First-principles data

We ran ωB97M-V//ωB97X-D3(BJ) on the gas-phase ion-pair formation e⁻ + Mg(NH2)(OiPr) → Mg(OiPr)⁺ (rearranged) + NH2⁻ + e⁻ (remark: not checked against measurements) and found that its 0 K thermochemical threshold energy is 9.97 eV.

We ran transition-state theory with Eckart tunneling on ωB97M-V//ωB97X-D3(BJ) on the gas-phase reaction of PtCl₂(CO)₂ with SiH₄ giving the oxidative-addition product PtH(SiH₃)Cl₂(CO)₂ (remark: this method missed its lab check on rates; may be far slower at low pressure) and found that its log10 of the bimolecular rate constant in cm³/(molecule·s) at 100 °C (high-pressure limit) is -23.8, its log10 of the bimolecular rate constant in cm³/(molecule·s) at 200 °C (high-pressure limit) is -21.4, its log10 of the bimolecular rate constant in cm³/(molecule·s) at 300 °C (high-pressure limit) is -19.8 and its log10 of the bimolecular rate constant in cm³/(molecule·s) at 400 °C (high-pressure limit) is -18.7.

When gaseous Fe(nacnac)3 (nacnac: N,N'-dimethyl-2,4-pentanediiminato) is calculated with PBE0-D3(BJ) (remark: a ground state's spin is unsure), the energy of the sextet relative to the doublet is -11.5 kJ/mol and the energy of the quartet relative to the doublet is 32.6 kJ/mol.

When Zn on Ti's site in anatase TiO2 (space group I41/amd) (charge -2, atom: O with 2 Ti at 1.86 Å and 1 Zn at 2.17 Å, 2.2 Å from the defect) is calculated with PBEsol ΔSCF on r²SCAN geometries (remark: such values missed their lab check), the O 1s core-level shift relative to the perfect crystal is -0.46 eV.

When an unsupported (110) nanosheet comprising 6 cationic layers of t-HfO$_{2}$ (P42/nmc) (orientation given for a 3.6 × 3.6 × 5.2 Å bulk cell, each surface carrying 1 adsorbed HF per 26 Å²) is calculated with r²SCAN+rVV10 (remark: not checked against measurements; it may have no barrier to the lower form; sensitive to the arrangement of H; only metastable), the abs(E$_{vac}$(top face) − E$_{vac}$(bottom face)) is 0.02 eV.

We ran optB88-vdW//r²SCAN+rVV10 on tetrakis(dimethylamido)molybdenum adsorbed on a full inhibitor layer of aniline (bound by aniline → C6H6N* + ½ H2; 2.6 per nm²), less one molecule per cell, on bare molybdenum(110) (simulation cell cross-section 1.54 nm²) (remark: not checked against measurements; its electronic state is in doubt) and found that its molecular E$_{ads}$, negative for exothermic adsorption is -1.09 eV.

We ran LAK on r²SCAN geometries on a Ga atom (bonded to 4 O; 3.83 Å from the defect) at an O vacancy (charge +2; the missing O was bonded to 3 Ga; nearest metals Ga at 2.2 Å, Ga at 2.2 Å, Ga at 2.8 Å, Ga at 3.3 Å and Zn at 3.4 Å) in amorphous gallium zinc oxide with an atomic Ga:Zn ratio of 2:1 (remark: such values missed their lab check; a learned potential made the glass; includes a lasting rearrangement of the glass) and found that its ⁷¹Ga C_Q is -10.3 MHz.

We ran RPBE ΔSCF on r²SCAN+rVV10 geometries on a surface Ru atom (bonded to H and 9 Ru, and to C of the adsorbate; level with the adsorbate-free surface's top heavy atom; one of 2 alike) beside the adsorbed product of the step Et* → CH2=CH2* + H* (earlier: Et is adsorbed alone) on clean (0001) surface of ruthenium (θ = 0.99 nm⁻²) (remark: the product may have lower forms) and found that its Ru 3d5/2 core-level binding energy relative to E$_{F}$ (calibrated against one experimental peak) is 279.78 eV and its Ru 3d5/2 chemical shift referenced to the substrate's own Ru 3d5/2 line is -0.22 eV.

We ran r²SCAN + T-matrix and Boltzmann transport on Y incorporated on the Si sublattice (Y$_{Si}$) in zinc-blende Ge$_{0.5}$Si$_{0.5}$ (ordered supercell, defect charge +1, Y displaced from the lattice site after relaxation, excluding scattering by free carriers) (remark: this method missed its lab check on dopants that give free carriers; rough, as its electronic state depends on the k-points; the real, disordered material conducts heat much less well; sensitive to a small gap between the defect's levels) and found that its defect concentration giving Δκ$_{L}$/κ$_{L}$,0 = −10% at 300 K is 1.1e+18 cm⁻³ and its defect concentration giving Δκ$_{L}$/κ$_{L}$,0 = −50% at 300 K is 1.7e+19 cm⁻³.

When the gas-phase ion-pair formation e⁻ + InCl2(OSiH3) → InCl2⁻ + SiH3O⁺ (rearranged) + e⁻ is calculated with r²SCAN-D4//ωB97X-D3(BJ) (remark: not checked against measurements), the 0 K thermochemical threshold energy is 6.62 eV.

We ran ωB97X-D3(BJ) on the gas-phase reaction of RuCl₄ with H₂ giving the oxidative-addition product RuH₂Cl₄ and found that its bond length r(H–H) for the reacting bond of reactant 2 is 0.76 Å and its MBO of the reacting H–H bond in reactant 2 is 1.00.

When the gas-phase reaction WO(OH)4 → WO(OH)3 + OH is calculated with PBE0-D3(BJ) (remark: not checked against measurements), the bond dissociation enthalpy (BDE) at 298 K is 384.7 kJ/mol and the ΔS(298 K, 1 bar) for the reaction is 161 J/(mol K).

When an ordered monolayer of the thiol C8H18S (R-SH → RS* + ½ H2, R = octyl) on (111) face of bare platinum (coverage 5 molecules nm⁻², 1 per surface cell) is calculated with r²SCAN+rVV10 on rev-vdW-DF2 geometries (remark: this kind of calculation missed its lab check; such changes were mostly too negative), the work function change upon coating is -2.34 eV.

We ran r²SCAN+rVV10//rev-vdW-DF2 on the decomposition of SiHF* into SiF* and H* over Si/Ti-terminated TiSi$_{2}$(131) in the C54 phase (lattice constants ordered a < b < c) (remark: the same calculation in rev-vdW-DF2 missed its lab check) and found that its activation energy from the adsorbed reactant is 0.46 eV.

We ran DFT-r2SCAN on the H-C pair (H$_{i}$–C$_{Si}$) in diamond cubic Si (space group Fd$\bar{3}$m, no. 227) (total magnetic moment 1 μB for q = 0 and 0 μB for q = -1) (remark: one charge would lose its carrier to a band; from an extrapolated curve; such barriers missed their lab check, and real ones can be far lower) and found that its hole capture barrier E$_{b}$ (classical, CCD, initial charge state q = -1) is 1.01 eV.

When *CH$_{2}$NH → *CHNH + *H on TaSi$_{2}$(10$\bar{1}$2) (Si-terminated) is calculated with r²SCAN+rVV10//rev-vdW-DF2 (remark: the same calculation in rev-vdW-DF2 missed its lab check), the apparent activation barrier, referenced to the gas-phase reactant is -1.37 eV.

When H2S adsorbed on fluorinated MgO(111), with 13.1 bridging F per nm² (non-dissociative adsorption, θ = 1.09 nm⁻²) is calculated with r²SCAN+rVV10, the shortest non-bonded adsorbate S to surface F distance is 3.10 Å and the largest S-H bond length change upon adsorption is 0.001 Å.

We ran DFT-r2SCAN on heavily B-doped 4H-SiC (P6_3mc) with 2.78% substitution on the Si sublattice (1.3×10²¹ cm⁻³) (periodic neutral impurity centers of 3m symmetry, hexagonal site with a first shell of 4 C, pristine r2SCAN lattice vectors, non-SOC calculation) (remark: the same calculation in HSE06 missed its lab check; another form is close in energy, and other methods may prefer it) and found that its calculated E$_{g}$(charged) − E$_{g}$(neutral) for the undoped host with as many holes in jellium is 0.033 eV, its hole optical effective mass (undoped host, same hole concentration, jellium background) is 1.07 m_0 and its unscreened intraband plasma energy ħω_p of the undoped host cell charged with an equal number of holes in jellium is 1.31 eV.

When an In atom (with a share of the trapped electrons; neighbours O at 2.12, 2.15, 2.18 and 2.29 Å; nearest metal Ga at 2.66 Å; 1.68 Å from the defect) at an O vacancy holding one H (charge -1; as H on metal; the missing O was bonded to 3 In and 1 Zn; nearest metals Ga at 1.6 Å, In at 1.7 Å, In at 2.4 Å, Zn at 3.0 Å and In at 3.6 Å) in amorphous In-Ga-Zn oxide (In:Ga:Zn = 2:1:1) is calculated with LAK ΔSCF on r²SCAN geometries (remark: not checked against measurements; a learned potential made the glass; metals trap two of the electrons, and in HSE06 such forms are almost never as stable as charge +1; without the cell's charged background, about 0.2 eV higher per unit of positive charge), the core-electron binding energy shift ΔCEBE of In 3d from the In mean in the defect-free film is -0.51 eV.

When bulk solid BCl$_{3}$ (molecular crystal, space group P63/m, Z = 2 in the primitive cell) is calculated with r²SCAN-D4//rev-vdW-DF2 (remark: the same calculation in rev-vdW-DF2 missed its lab check on differences between like compounds), the static sublimation energy without vibrational contributions is 36.0 kJ/mol, the heat of sublimation at 298 K is 31.1 kJ/mol and the dispersion component (D4) of the static energy of sublimation is 21.6 kJ/mol.

When the electron-induced dipolar dissociation of gaseous SnF$_{3}$Br into Br⁻ and SnF$_{3}$⁺ is calculated with ωB97M-V//ωB97X-D3(BJ) (remark: not checked against measurements), the 0 K thermochemical threshold energy is 9.88 eV.

We ran rev-vdW-DF2 on HiPr-amd adsorbed on Si-terminated CoSi2(111) (HiPr-amd: N,N'-diisopropylacetamidine) and found that its adsorption zero-point energy difference, adsorbed minus free state is 0.07 eV, its q$_{ads}$ (Bader) is -0.12 e, its work-function difference between the surface with and without the adsorbate, one adsorbate per 1.49 nm² is -1.43 eV and its top harmonic vibrational frequency of the adsorbed species is 3165 cm^-1.

When Yb-substituted polar orthorhombic Hf$_{0.5}$Zr$_{0.5}$O$_{2}$ with Yb on 6.25% of cation sites and 1.56% of the O sites vacant to compensate it (no applied stress, one SQS realization with cell contents Hf$_{15}$Zr$_{15}$Yb$_{2}$O$_{63}$) is calculated with r²SCAN+rVV10, the volume per cation is 33.77 Å3 and the average anion off-centering along the polar direction, relative to the fluorite sites is 0.273 Å.

We ran PBE0-D3(BJ) on gaseous [AlH2(OEt)]2 and found that its Al-H bond length (central atom to ligand) is 1.587 Å, its min. d(Al-O) (central atom–ligand) is 1.845 Å, its max. Al-O bond length (central atom to ligand) is 1.848 Å, its intrinsic atomic orbital (IAO) charge of the central Al atom is 0.91 e, its QTAIM charge on the central Al is 2.37 e and its through-space distance between the two central atoms is 2.796 Å.